Computed values

When Li3BiMg2O6 [C2/m, No. 12] is calculated with r2SCAN+rVV10, the formation energy is -2.16 eV per atom.
When Li2CdSi2Te2Se4 [Fdd2, No. 43] is calculated with r2SCANh, the formation energy is -0.74 eV per atom.
When Zr2N2Po [P21/m, No. 11] is calculated with r²SCAN, the formation energy is -1.55 eV per atom.
When ZrSe5 [Cmcm, No. 63] is calculated with optB86b-vdW, the formation energy is -0.71 eV per atom.
When ZnAl2GeAs4 [I-42m] is calculated with HSE06, the formation energy is -0.41 eV per atom.
When V2SiO4 [Imma] is calculated with r²SCAN, the formation energy is -2.60 eV per atom.
When Ir5Si3 [R-3m, No. 166] is calculated with r²SCAN, the formation energy is -0.64 eV per atom.
When ScTa2C3 [P-3m1, No. 164] is calculated with r²SCAN, the formation energy is -0.81 eV per atom.